Simulation summary

HSE06 on r2SCAN geometries (VASP) predicts that Ti replacing Ga at the coherent twin interface with (111) twin plane in cubic gallium monoarsenide (space group F-43m) (rotational twin, q = +1, referenced to the corresponding bulk site on the polar fault's low-energy side) (remark: not checked against measurements; uncertain by about 0.005 eV from the potential step across the fault) has a site energy (1.2 Å from the fault's middle towards the anion face, in hexagonal stacking) of -0.062 eV and a site energy (2.0 Å from the fault's middle towards the cation face, in cubic stacking) of -0.038 eV.
RPBE + harmonic transition-state theory on rescaled rev-vdW-DF2 geometries and vibrations gives inward transport of oxygen atoms at the (111)-oriented copper surface (O areal density 2.0 nm⁻², from the energetically preferred site in the top 2.15 Å to that 2.15–4.3 Å below the surface) a log10 of the rate constant in s⁻¹ (200 °C) of 1.4, a log10 of the rate constant in s⁻¹ (300 °C) of 3.4 and a log10 of the rate constant in s⁻¹ (400 °C) of 4.8.